(111) slab in vacuum with 5 cation layers cleaved from bulk cubic ZrO<sub>2</sub> (space group P-43m), double-sided H<sub>2</sub>O adsorption, 4 per side per 45 Å² cell | r2SCAN+rVV10 (remark: not checked against measurements; the film left that phase as it relaxed, and what it became depends on the search; some molecules are loosely bound and turn easily; sensitive to the arrangement of H) | effective coordination number (ECoN) of cation layer 1 from the higher-vacuum-level surface 6.3 | effective coordination number (ECoN) of cation layer 2 from the higher-vacuum-level surface 6.4 | effective coordination number (ECoN) of cation layer 3 from the higher-vacuum-level surface 6.5 | effective coordination number (ECoN) of cation layer 4 from the higher-vacuum-level surface 6.5 | effective coordination number (ECoN) of cation layer 5 from the higher-vacuum-level surface 6.1
a free-standing (-101) film of 7 cation layers cut from monoclinic (P21/c) HfO2, bare | r2SCAN+rVV10 (remark: not checked against measurements) | mean effective coordination number CN_eff for cation plane 1 from the top surface and its counterpart from the bottom surface 5.0 | mean effective coordination number CN_eff for cation plane 2 from the top surface and its counterpart from the bottom surface 6.8 | mean effective coordination number CN_eff for cation plane 3 from the top surface and its counterpart from the bottom surface 6.7 | mean effective coordination number CN_eff for cation plane 4 from the top surface and its counterpart from the bottom surface 6.8